First-principles data

compound & space group & system & functional & remark & result \\
\hline
FeAlGe & P42/mmc & - & HISS & - & density of states within about 0.4 eV of the Fermi level 0.352 states/eV per atom \\
LaLiGe$_2$ & No. 62 & - & OFR2 & - & density of states within about 0.4 eV of the Fermi level 0.277 states/eV per atom \\
In$_2$SnGeGa$_2$Te$_6$ & No. 38 & - & DFT-HSE06 & - & density of states within about 0.4 eV of the Fermi level 0.335 states/eV per atom; energy of mixing from InGeGaTe3 and InSnGaTe3 in the I4mm structure 5.098 meV/atom \\
In$_4$Rh$_2$IrSr & No. 12 & - & DFT-PBEsol & - & density of states within about 0.4 eV of the Fermi level 0.508 states/eV per atom \\
AgNi$_2$PdSc$_4$ & No. 166 & - & DFT-r2SCAN & - & density of states within about 0.4 eV of the Fermi level 0.682 states/eV per atom \\
Sr$_2$Ba$_3$Sb$_3$ & No. 193 & Y$_{Sr}$ defect, 1 out of 12 & DFT-r2SCAN & - & density of states within about 0.4 eV of the Fermi level 0.449 states/eV per atom \\
δ-AuSn & P63/mmc & Cr substituting for Au, 1 in 16 & HISS & doubtful & density of states within about 0.4 eV of the Fermi level 0.262 states/eV per atom; net spin moment of the cell 4.404 μB \\
Ga$_6$Cd$_3$Zn$_2$LiBa$_3$ & No. 5 & - & r2SCAN+D4 & - & density of states within about 0.4 eV of the Fermi level 0.465 states/eV per atom \\